Calculated properties

non-crystalline InGaZnO4, O vacancy (charge +1; the missing O was bonded to 2 Ga and 1 Zn; nearest metals Ga at 1.8 Å, Ga at 1.8 Å, Zn at 2.4 Å, Ga at 3.9 Å and In at 3.9 Å) by DFT-HSE06 (remark: not checked against measurements; a learned potential made the glass) -> energy relative to the average of the states with one more and one fewer electron (positive means this form is never stable) 1.50 eV